According to hybrid DFT (HSE06), a strontium-for-calcium substitution (site 3 of 3) in CaGeO3 wollastonite (substitution level 1/6) has a ΔE_sub of 0.18 eV.
At the DFT (r2SCAN) level, LiRaAgAs2 (space group I-4m2, No. 119) (remark: doubtful: the average over energy may be far from the value at the Fermi level itself, and can even change the other way) shows an electronic DOS in a window of about ±0.4 eV centered on the Fermi energy of 0.178 states/eV per atom.
According to rVV10, a free-standing 2D crystal of AuAsTe (space group Pca21, No. 29) (1-layer) has a ΔEf of 0.09 eV per atom.
At the DFT-PBEsol level, the (11-20) surface of Ti2NbAl3 (space group P-3m1) (9.0 Å film) shows a γ_surf of 1.78 J m-2.